DFT results

Within DFT-PBEsol, 6-atom Ir cluster on the Cu(100) surface (unreacted with the surface) (remark: the same calculation in r2SCAN+rVV10 missed its lab check; a larger cell may hold a lower, longer shape) is found to have an energy of the heaped or upright form less the flat-lying form of 1.61 eV.